crystal & system & theory & remark & shortest N-Ge bond length between adsorbate and surface [Å] & maximum change in C–N bond length upon adsorption [Å] & maximum change in N–H bond length upon adsorption [Å] & largest C-C bond length change, adsorbed minus free molecule [Å] \\
\hline
aniline adsorbed on bare Ge(111), with adatoms and rest atoms (2×2) & undissociated, 0.60 molecules/nm² & r2SCAN+rVV10 & a bond of the surface opens & 2.13 & 0.054 & 0.013 & -0.011 \\